Simulation summary

| compound | space group | functional | specific heat c_v at 298 K [J/(g K)] |
|---|---|---|---|
| monoclinic Pt1 S1 Se1 | P21/m, monoclinic | r2SCAN+rVV10 | 0.222 |
| triclinic B1 O3 Y1 | P-1, triclinic | r2SCAN meta-GGA | 0.547 |
| Janus SnSeS | - | r2SCAN+rVV10 | 0.305 |
| orthorhombic B1 F4 Tl1 | Pnma, orthorhombic | r2SCAN meta-GGA | 0.376 |
| monoclinic B2 H4 Li2 O8 | P21/c, monoclinic | r2SCAN+rVV10 | 1.21 |
| pseudobrookite Fe2TiO5 | - | r2SCAN+U | 0.630 |
| orthorhombic F4 Na1 Ti1 | Pbcn, orthorhombic | r2SCAN+U | 0.862 |
| trigonal ordered Ba0.5Sr0.5ZnOTe | P3m1, trigonal | r2SCAN meta-GGA | 0.286 |
| rhombohedral Cr1 O6 Sc2 V1 | R3, rhombohedral | r2SCAN+U | 0.645 |
| monoclinic B1 F1 S1 | P21/m, monoclinic | r2SCAN+rVV10 | 0.841 |
| orthorhombic S5 Sm2 Zr1 | Pnma, orthorhombic | r2SCAN meta-GGA | 0.330 |
| orthorhombic Ag1 F3 | Pnma, orthorhombic | r2SCAN meta-GGA | 0.529 |